Calculated properties

## Mg3Pd3Au2 (Pmmm)
r2SCAN results
average imaginary part of the interband relative permittivity (800–2500 nm): 36